Within BLYP, Ge substituting for Co in Co2AlSi2 (P-3m1) (1 in 12) is found to have a density of states within about 0.4 eV of the Fermi level of 0.250 states/eV per atom.